According to TM, the (110) facet of ScHfIr₂ in P4/mmm (4.4 Å thin film) has a computed E_gap of 0.00 eV.
According to HSE06, the (101̄1) facet of Pt₂PdSi₄ in R3̄m (9.9 Å thin film) has a computed E_gap of 0.00 eV.
According to HSE06, the (100) facet of KAgInCl₆ in C2 (13.8 Å thin film) (remark: doubtful: the gap is so narrow that the bands may be crossed or inverted) has a computed E_gap of 0.04 eV.
At the HISS+SOC level, the (010) facet of Ga₃AlN₂As₂ in Cm (7.1 Å thin film) shows a computed E_gap of 1.82 eV.